formula & symmetry & experiment & method & result \\
\hline
Ti$_{2}$SbSe$_{6}$ & C2/m & - & r2SCAN+rVV10 & 46 component of the elastic stiffness tensor in Voigt notation 17.6 GPa \\
Na$_{2}$Hg$_{2}$PoO$_{6}$ & C2/m & - & r2SCAN shifted to the HSE06 gap & refractive index n (λ → ∞) 1.99; high-frequency dielectric constant 3.97; index of refraction at 589 nm 2.07; birefringence in the long-wavelength limit 0.270; double refraction for 589 nm light 0.287; V-number 15 \\
PbNpOsO$_{6}$ & P$\bar{3}$1c & - & r2SCAN+U & magnitude of the spin contribution to the neptunium magnetic moment in the presence of SOC 1.76 μ_B; magnitude of the spin contribution to the osmium magnetic moment in the presence of SOC 1.17 μ_B \\
CuPd$_{2}$Te$_{6}$ & P$\bar{3}$1m & - & r2SCAN+rVV10 & 11 component of the elastic stiffness tensor in Voigt notation 122 GPa; 12 component of the elastic stiffness tensor in Voigt notation 48.5 GPa; 13 component of the elastic stiffness tensor in Voigt notation 47.1 GPa; 33 component of the elastic stiffness tensor in Voigt notation 85.0 GPa; 44 component of the elastic stiffness tensor in Voigt notation 19.9 GPa; 15 component of the elastic stiffness tensor in Voigt notation 9.5 GPa \\
Lu$_{6}$FeSb$_{2}$ & P$\bar{6}$2m & - & DFT-r2SCAN & λ at the reflectance dip 420 nm; R at the reflectance dip 40 % \\
Ag$_{7}$S$_{2}$F$_{2}$ & C2/m & - & DFT-r2SCAN & E$_{form}$ -0.44 eV per atom \\
SmIr$_{3}$B$_{2}$ & P6/mmm & - & DFT-r2SCAN & incompressibility 258 GPa \\
Bi$_{3}$In$_{3}$S$_{8}$ & R$\bar{3}$m & - & r2SCAN+rVV10 & Bi 6s orbital occupancy per atom 2.0; barycentre of the filled part of the Bi 6s band referenced to the Fermi energy -11.44 eV; Bi 6p orbital occupancy per atom 2.2; In 5s orbital occupancy per atom 1.2; barycentre of the filled part of the In 5s band referenced to the Fermi energy -6.24 eV; In 5p orbital occupancy per atom 1.5 \\
Sr$_{2}$AgAu$_{3}$Bi$_{4}$ & P$\bar{4}$m2 & - & r2SCAN+rVV10 & ħω_p (intraband, unscreened) 3.85 eV; minimum principal-axis bare plasma energy ħω_p,min 2.45 eV; first (lowest) plasmon energy 11.21 eV; solar absorptance α$_{s}$ (opaque) 48 %; T$_{vis}$ of a 10 nm film 25 %; spectral width of the hyperbolic regime 0.00 eV \\
alpha-zirconium tetrafluoride & - & ZrF4 (monoclinic, C2/c): formation enthalpy = -1911.3 kJ/mol (298 K) & DFT-r2SCAN & E$_{form}$ -4.04 eV per atom \\
MgCl$_{2}$·H$_{2}$O & Pnma & - & r2SCAN+rVV10 & 44 component of the elastic stiffness tensor in Voigt notation 6.4 GPa; 55 component of the elastic stiffness tensor in Voigt notation 10.7 GPa; 66 component of the elastic stiffness tensor in Voigt notation 0.8 GPa \\
CsRbLi$_{4}$As$_{2}$ & Pmm2 & - & r2SCAN+rVV10 & hole mass along the a-axis 0.26 mₑ; hole effective mass along the b axis 0.86 mₑ; hole effective mass along c 42 mₑ \\
Hf$_{3}$Ni$_{2}$Si$_{4}$ & C2/m & - & DFT-r2SCAN & Hf 5d PDOS at E$_{F}$ (states/eV/Hf atom) 0.56; Ni 3d PDOS at E$_{F}$ (states/eV/Ni atom) 0.26; Si 3p PDOS at E$_{F}$ (states/eV/Si atom) 0.091 \\
Ti$_{4}$VN$_{4}$ & I4/m & - & DFT-r2SCAN & magnetic moment at the Ti site -0.05 μ_B; magnetic moment at the V site 1.22 μ_B \\
monoclinic barium magnesium disilicate & - & Ba2MgSi2O7 (phase not stated): band gap = 7.44 eV (approximate, host of Eu-doped phosphor, photoluminescence excitation) & r2SCAN + SOC & r2SCAN-calculated gap including spin-orbit effects 5.23 eV \\
NiMnCr$_{2}$O$_{6}$ & R3 & - & DFT-HSE06 & calculated band gap E$_{g}$ 2.95 eV \\